[r²SCAN] Ca2RhIn3 in P63/mmc, neutral Ca vacancy, 36-atom cell, from the pure elements: defect formation energy = 2.20 eV
[r²SCAN+D3(BJ)] In4GaAs5 in I-4, neutral As vacancy (next to 4 In), 40-atom cell, from the pure elements: defect formation energy = 3.02 eV
[r²SCAN+rVV10] Sc4SbTe4 in C2/m, No. 12, v_Te^{×} (5-fold site), 27-atom supercell, referenced to the pure elements (remark: doubtful: it includes the strain energy of another functional's geometry): defect formation energy = 4.05 eV
[SOGGA11] AgInGeO4 in I-4, neutral Ge vacancy, 28-atom cell, from the pure elements (remark: doubtful: it includes the strain energy of another functional's geometry): defect formation energy = 7.27 eV
[rMS-RPBEl] NbMo3S2Se6 in P3m1, neutral S vacancy (site 1 of 2), 36-atom cell, from the pure elements (remark: doubtful: it includes the strain energy of another functional's geometry): defect formation energy = 2.90 eV
[PET-OMat-S (machine-learned potential)] In2AgAuNi in P3m1, No. 156, Ag_Au^{×}, 30-atom supercell, referenced to the pure elements: defect formation energy = 0.31 eV
[HSE06] Ga7As5Sb2 in P1, neutral O interstitial, 28-atom cell, from the pure elements: defect formation energy = -0.89 eV
[MS-PBEl] ZnScMg2 in P4mm, No. 99, Mg_Zn^{×}, 32-atom supercell, referenced to the pure elements (remark: doubtful: it includes the strain energy of another functional's geometry): defect formation energy = 0.77 eV